## AlTa₂C (space group P6₃/mmc, hexagonal), vacancy-mediated titanium diffusion, starting from Ti_Al + V_Al, lowest-energy pair with Ti moved to the Ta site
r2SCAN results
remark: this method missed its lab check; diffusion in real samples may be far faster
Ea for diffusion, equilibrium cv, vs. bulk Al: 4.16 eV

## bare GaAs(110), etch step *GaCl2 + HCl(g) → *GaCl2-Cl + H (on 1 As), where Cl is shared with Ga (HCl splitting its H-Cl bond; once the site has reacted with 2 HCl), 1.35 nm² cell
RPBE//r2SCAN+rVV10 results
remark: not checked against measurements; the molecule first splits at other atoms
E_act (from an intermediate): 0.88 eV
energy of the transition state with respect to the infinitely separated reactants: 0.49 eV
backward barrier from a reaction intermediate: 1.36 eV

## (0001)-oriented wurtzite Al₀.₆₇Sc₀.₃₃N sandwiched between bottom Pt(111) and top W(110) in short circuit, 8 cation planes thick, ordered alloy with zigzag chains of the rarer cation, fcc Pt and bcc W strained to fit the film, abrupt single-domain model
PBEsol with a finer k-mesh on r2SCAN+rVV10 geometries results
remark: not checked against measurements; an electrode reconstructed
areal energy difference ΔE/A (polarised up minus polarised down): 1.86 J/m^2

## an extra Rh atom in amorphous ZrSiO4, charge +1, mean over cells' lowest sites
r2SCAN results
remark: this method missed its lab check; a learned potential made the glass
shortest Rh–X distance (X = any atom): 2.04 Å

## α-cristobalite SiO2(101) with 4.9 single silanols per nm², band of the Si-O stretch of OH bonded to Si (mixed with the motion of the slab's own bonds; bend of OH bonded to Si; the higher in wavenumber of 2 such; one mode per cell) at the reacting site before the step B-O-H* + Hf(NMe2)4 → B-O-Hf(NMe2)3* + HNMe2 (earlier: BCl3 binds at O-H and loses Cl as HCl, then H2O replaces the grafted group's Cl with OH, releasing HCl (twice)), 1.6 nm² cell
rev-vdW-DF2 results
remark: such values missed their lab check in r2SCAN+rVV10
harmonic vibrational frequency: 985 cm⁻¹

## gaseous InMe2(O2CH), name: (formato)dimethylindium
G0W0@ωB97X-D3(BJ)//ωB97X-D3(BJ) results
remark: not checked against measurements
ionisation energy of occupied level 2, counted from the highest, degenerate levels grouped: 10.7 eV
ionisation energy of occupied level 3, counted from the highest, degenerate levels grouped: 11.2 eV
ionisation energy of occupied level 4, counted from the highest, degenerate levels grouped: 13.5 eV
ionisation energy of occupied level 5, counted from the highest, degenerate levels grouped: 14.1 eV
ionisation energy of occupied level 6, counted from the highest, degenerate levels grouped: 15.1 eV
ionisation energy of occupied level 7, counted from the highest, degenerate levels grouped: 15.8 eV

## gas-phase dissociation La(NH2)(OiPr)2 → La(OiPr)2 + NH2
B2GP-PLYP-D3(BJ)//ωB97X-D3(BJ) results
remark: not checked against measurements
ΔE_diss(0 K): 3.78 eV

## extra Ni atom in OSG (SiCOH) with a methyl group on every Si, in the 0 charge state, mean over the most stable site of each cell
r2SCAN+rVV10 on r2SCAN geometries results
remark: not checked against measurements; the glass is a bond-switching model
solution energy with respect to elemental bulk Ni: 2.82 eV
incorporation energy relative to an isolated Ni atom: -2.03 eV

## Si–O bond cleavage in SiF₃-OSiH₃ (a cluster model of SiO₂) by OH⁻ in aqueous solution, 4 additional explicit H₂O, etchant at 1 mol L⁻¹, associative reaction path
r2SCAN-D4/SMD//B3LYP-D4 results
remark: this method missed its lab check; no saddle was found, so a constrained structure stands in for it; in ωB97M-V/SMD it lies below a neighboring minimum, so is no barrier from that side
G(TS1) − G(separated reactants) for Si–O bond formation with H transfer at 25 °C: 26.3 kJ/mol

## the reaction MoBr2* → MoBr* + Br* on Si-terminated hexagonal MoSi2(10-11)
harmonic transition-state theory on r2SCAN+rVV10//rev-vdW-DF2 results
remark: the same calculation in rev-vdW-DF2 missed its lab check on barriers
log10(kf/s⁻¹) at 200 °C: 7.9
log10(kf/s⁻¹) at 300 °C: 8.7
log10(kf/s⁻¹) at 400 °C: 9.3

## wurtzite CdSe (P63mc) with Br on 2.78% of the Se sites (4.9×10²⁰ cm⁻³), periodic array of neutral dopants, at the undoped r2SCAN+rVV10 lattice, no spin-orbit coupling
LAK on r2SCAN geometries results
remark: the same calculation in HSE06 missed its lab check
theoretical ΔEg (undoped host, same electron density, jellium background): -0.003 eV
blue shift of the absorption edge of the undoped host at the same electron concentration in jellium: 1.157 eV
optical effective mass for the same electron doping modelled by a uniform neutralising background instead of dopants: 0.337 m₀
unscreened ωp of the jellium-compensated pristine host at equal electron concentration: 1.41 eV

## TiSi (space group Pnma), Ca migration by the vacancy mechanism, on Si's site, paired with a vacancy of Si, axes b < c < a
PBEsol on r2SCAN geometries results
remark: not checked against measurements; activation energies built on it missed their lab check
migration energy along [010]: 2.85 eV
upper-bound migration barrier for diffusion in the (100) plane: 3.80 eV
upper limit on the migration energy for diffusion in all three dimensions: 4.61 eV
energy of the highest solute–vacancy exchange transition state above the lowest-energy solute–vacancy pair: 2.85 eV

## 3C-SiC, Fe_Si, spin magnetic moments of 4 and 5 μB in charge states 0 and -1, respectively
DD-r2SCAN results
remark: such values missed their lab check
Eem for electron capture at q = 0 (vertical, if radiative): 1.19 eV
vertical absorption energy for exciting an electron from the defect at charge -1 to the conduction band: 1.77 eV
vertical optical emission energy, defect to valence band, charge -1 before capture: 0.84 eV
vertical valence-band-to-defect transition energy, initial charge 0: 1.41 eV

## cubic diamond (C), nearest-neighbor Be_C–v_C pair, charge +1, spin 1/2, about Cs symmetry, nucleus: Be with 6 C at 1.95 to 2.07 Å, part of the defect, 2.03 Å from the atom with the most spin
HSE06 results
remark: may not be the lowest state of this charge
isotropic part of the beryllium-9 hyperfine coupling tensor: 4.33 MHz
⁹Be dipolar HFC constant A_dip (A∥ = A_iso + 2A_dip): -3.16 MHz
⁹Be quadrupole coupling constant: 1.19 MHz
asymmetry parameter of the electric-field-gradient (EFG) tensor: 0.01
Voronoi spin population of the atom: 0.131 electrons
integrated s spin density inside the atomic PAW sphere: -0.001 electrons

## diamond cubic Si (space group Fd-3m), S on Si's site next to interstitial F, net spin 0 μB at charge +1 and 1 μB at charge 0
HSE06 results
remark: it has rearranged away from the named sites; depends on the cell's size; such energies were too low in their lab check
vertical absorption energy for exciting an electron from the defect at charge 0 to the conduction band: 0.07 eV
vertical optical emission energy, defect to valence band, charge 0 before capture: 1.08 eV
vertical valence-band-to-defect transition energy, initial charge +1: 1.10 eV

## rutile GeO₂ (space group P4₂/mnm, tetragonal), Cu_Ge, charge -2, spin 1/2, about C2h symmetry, nucleus: Ge with 6 O at 1.79 to 1.93 Å, 3.44 Å from the atom with the most spin, mean of 4 alike
PBEsol on HSE06 geometries results
remark: the isotropic part lacks core polarization
⁷³Ge Fermi contact hyperfine interaction: 15.5 MHz
uniaxial part (A∥ − A_iso)/2 of the Ge-73 hyperfine tensor: -0.10 MHz

## pristine (0001) facet of Co, ordered monolayer of the thiol C12H26S (R-SH → RS* + ½ H2, R = dodecyl), molecules packed at 5.44 per nm², 2 to a cell
optB88-vdW on rev-vdW-DF2 geometries results
remark: not checked against measurements; noisy by about 0.05 eV
WF of the uncoated surface: 5.24 eV

## gas-phase ion-pair formation e⁻ + CrO2(OH)(OtBu) → CrO2(OtBu)⁺ + OH⁻ + e⁻
PBE0-D3(BJ)//ωB97X-D3(BJ) results
remark: not checked against measurements
0 K thermochemical threshold energy: 11.20 eV

## O-adsorbed Nb(110) (θ = 19.6 O/nm², initially adsorbate-free surface), periodic surface cell, 0.92 nm² in area
r2SCAN+rVV10 results
remark: a rebuilt layer, which a real surface needn't reach; this method missed its lab check on level shifts
work function: 4.48 eV
work function change relative to the unmodified surface: -0.21 eV

## MgO (space group Fm3̄m, cubic), nearest-neighbor Li_Mg–v_O pair, charge 0, spin 1/2, about C4v symmetry, nucleus: Mg with 5 O at 2.03 to 2.09 Å, with the most spin
PBEsol on HSE06 geometries results
remark: the isotropic part lacks core polarization
isotropic HFCC of magnesium-25: -17.5 MHz
anisotropic ²⁵Mg hyperfine coupling constant b (A∥ = a + 2b): -1.62 MHz

## NH on the Al-precovered (14.3 atoms nm⁻²), Al/Co-terminated CoAl(110) surface, slab area 0.91 × 10⁻¹⁴ cm² per cell
rev-vdW-DF2 results
shortest adsorbate-to-substrate N–Al bond distance: 1.91 Å
N-H bond length of the adsorbed species: 1.03 Å

## the first intermediate in the aqueous oxidation of the In-N bond of In(OH)2(H2O)-NH2 (a cluster model of InN) by Br2, 3 further explicit waters, etchant at 1 mol/L, multistep oxidation; at this point: with the bond whole and no new group other than water on the metal
ωB97M-V/SMD//B3LYP-D4 results
Wiberg bond order between the central In and the leaving N: 0.34

## the aqueous cleavage of the Si-Si bond of Si(SiH3)(OH)2-SiH3 (a cluster model of silicon) by HF2⁻, 6 further explicit waters, etchant at 1 mol/L, associative path
ωB97M-V/C-PCM//B3LYP-D4 results
remark: this method missed its lab check
free energy of activation ΔG_act (25 °C, max. rise from reactants or any prior minimum): 55.4 kJ/mol
log₁₀(k_TST/s⁻¹) per bond (25 °C, [etchant] = 1 M): 3.1

## B1 MgO with 8 substitutional Zn on the Mg sublattice per 16-formula-unit supercell, one special quasirandom structure, stress-free, space group P1, pseudo-cubic axes ordered a ≤ b ≤ c
PBEsol results
remark: not checked against measurements; includes local shifts around the defects
average polar displacement of Mg along a: 0.000 Å
site-averaged Mg polar displacement δb: 0.000 Å
site-averaged Mg polar displacement δc: 0.000 Å
ionic dipole moment per unit volume from formal charges: 0.1 μC/cm2